Relaxed structures from a DFT study of a free-standing 0.62 nm thick (110) film of CoSi (P213); 12 atomic layers, both faces Si-terminated and cut 0.58 Å above the next Co/Si layer, with 3.7 F atoms/nm² adsorbed in an ordered layer on the top face

They can include metastable forms, forms that only their symmetry keeps from distorting, and reference structures, such as a clean host or a free molecule. Many lattices were held, and may come from another functional.

A film (8 Co, 1 F and 8 Si atoms), relaxed in PBEsol:
17
Lattice="4.3833 0 0 0 6.1989 0 0 0 20.8" pbc="T T F"
Si 1.561 4.47 7.536
Si 0.634 2.032 8.056
Co 3.773 3.93 8.125
Co 2.793 1.574 8.745
Co 0.65 6.115 8.915
Si 2.895 5.612 9.476
Co 1.561 3.729 9.681
Si 3.692 3.076 10.203
Si 1.491 1.487 10.523
Co 3.779 0.828 11.133
Si 0.683 5.133 11.281
Co 2.814 4.609 11.831
Co 0.584 2.96 12.031
Co 1.541 0.674 12.571
Si 2.815 2.527 12.716
Si 3.537 6.17 13.206
F 4.213 6.151 14.679

A film (8 Co, 1 F and 8 Si atoms), relaxed in PBEsol:
17
Lattice="4.3833 0 0 0 6.1989 0 0 0 20.8" pbc="T T F"
Si 1.578 4.63 7.507
Si 0.655 2.189 8.029
Co 3.79 4.086 8.096
Co 2.814 1.728 8.719
Co 0.667 0.073 8.888
Si 2.914 5.766 9.446
Co 1.58 3.883 9.651
Si 3.711 3.229 10.173
Si 1.508 1.638 10.497
Co 3.797 0.977 11.109
Si 0.701 5.285 11.251
Co 2.83 4.754 11.8
Co 0.604 3.111 12.001
Co 1.559 0.828 12.548
Si 2.837 2.676 12.688
Si 3.546 0.111 13.174
F 4.29 0.1 14.615

A film (8 Co, 1 F and 8 Si atoms), relaxed in r2SCAN:
17
Lattice="4.3833 0 0 0 6.1989 0 0 0 20.8" pbc="T T F"
Si 1.561 4.631 7.507
Si 0.645 2.194 8.05
Co 3.777 4.084 8.1
Co 2.803 1.725 8.741
Co 0.65 0.071 8.901
Si 2.899 5.761 9.448
Co 1.572 3.88 9.651
Si 3.704 3.225 10.18
Si 1.494 1.634 10.516
Co 3.778 0.968 11.129
Si 0.687 5.286 11.246
Co 2.814 4.739 11.808
Co 0.592 3.113 12.002
Co 1.564 0.833 12.593
Si 2.836 2.674 12.693
Si 3.515 0.084 13.165
F 0.104 0.162 14.462

A film (8 Co, 1 F and 8 Si atoms, net moment 3 μB), relaxed in r2SCAN:
17
Lattice="4.3833 0 0 0 6.1989 0 0 0 20.8" pbc="T T F"
Si 1.567 4.614 7.506
Si 0.648 2.202 8.05
Co 3.778 4.064 8.103
Co 2.82 1.719 8.699
Co 0.681 0.091 8.889
Si 2.913 5.743 9.44
Co 1.57 3.873 9.659
Si 3.704 3.239 10.2
Si 1.511 1.655 10.52
Co 3.781 0.971 11.078
Si 0.678 5.285 11.264
Co 2.807 4.752 11.799
Co 0.589 3.12 12.019
Co 1.561 0.826 12.594
Si 2.835 2.674 12.689
Si 3.529 0.092 13.162
F 0.022 0.144 14.521

A film (8 Co, 1 F and 8 Si atoms), relaxed in PBEsol:
17
Lattice="4.3833 0 0 0 6.1989 0 0 0 20.8" pbc="T T F"
Si 1.697 4.611 7.437
Si 0.764 2.192 7.977
Co 3.909 4.087 8.035
Co 2.923 1.746 8.622
Co 0.797 0.071 8.809
Si 3.035 5.774 9.363
Co 1.7 3.883 9.581
Si 3.821 3.228 10.13
Si 1.648 1.64 10.451
Co 3.903 0.976 10.968
Si 0.841 5.286 11.187
Co 2.983 4.787 11.714
Co 0.734 3.116 11.948
Co 1.747 0.798 12.502
Si 2.953 2.782 12.867
Si 3.912 0.215 13.088
F 3.108 2.973 14.48

A film (8 Co, 1 F and 8 Si atoms), relaxed in r2SCAN:
17
Lattice="4.3833 0 0 0 6.1989 0 0 0 20.8" pbc="T T F"
Si 1.697 4.615 7.426
Si 0.764 2.198 7.978
Co 3.91 4.088 8.027
Co 2.925 1.747 8.624
Co 0.791 0.071 8.803
Si 3.032 5.771 9.362
Co 1.704 3.881 9.568
Si 3.83 3.228 10.125
Si 1.648 1.64 10.45
Co 3.906 0.971 10.967
Si 0.841 5.281 11.19
Co 2.982 4.781 11.718
Co 0.726 3.112 11.947
Co 1.753 0.801 12.5
Si 2.95 2.785 12.894
Si 3.914 0.212 13.087
F 3.102 2.982 14.495

A film (8 Co, 1 F and 8 Si atoms, net moment 3 μB), relaxed in r2SCAN:
17
Lattice="4.3833 0 0 0 6.1989 0 0 0 20.8" pbc="T T F"
Si 1.684 4.591 7.437
Si 0.761 2.196 7.968
Co 3.891 4.053 8.039
Co 2.931 1.729 8.576
Co 0.797 0.078 8.77
Si 3.025 5.743 9.34
Co 1.682 3.862 9.606
Si 3.809 3.224 10.154
Si 1.635 1.627 10.414
Co 3.894 0.968 10.907
Si 0.839 5.292 11.213
Co 2.989 4.779 11.733
Co 0.751 3.103 11.994
Co 1.747 0.847 12.482
Si 2.938 2.81 12.941
Si 3.9 0.249 13.062
F 3.202 3.011 14.525
